Formula  System  Functional  Remark  Quadrupole coupling C_Q of ¹⁷O [MHz]
am-InGaZnO4  O atom (bonded to 2 In, 1 Ga and 1 Zn; 2.61 Å from the defect) at interstitial H (charge -1; as H on metal; nearest metals Zn at 1.6 Å, Ga at 1.7 Å, Zn at 3.0 Å, Zn at 3.2 Å and Ga at 3.3 Å)  HSE06 on r²SCAN geometries  such values missed their lab check; a learned potential made the glass; usually not the lowest form at this charge  1.94